| formula | space group | case | functional | approximate relative contribution of titanium to the PDOS at E$_{F}$ [%] | approximate relative contribution of silicon to the PDOS at E$_{F}$ [%] |
|---|---|---|---|---|---|
| TiSi$_{2}$ (titanium disilicide) | Fddd | site-exchange disorder, long-range order parameter S = 0.74, with 1 fully ordered and 0 fully disordered | r2SCAN on PBEsol geometries | 81 | 19 |